Calculated properties

Crystal	Symmetry	Case	Functional	Result
rock-salt strontium telluride	Fm-3m, cubic	+3% equibiaxial strain in (001)	PBE	lowest zone-centre optic mode frequency (negative when imaginary) 86.35 cm-1; ⟨ε<sub>∞</sub>⟩ 5.823
β-molybdenum digermanide	I4/mmm, tetragonal	ε<sub>biax</sub> = +1% in the (001) plane, all other strains zero	PBE	lowest zone-centre optic mode frequency (negative when imaginary) 166.5 cm-1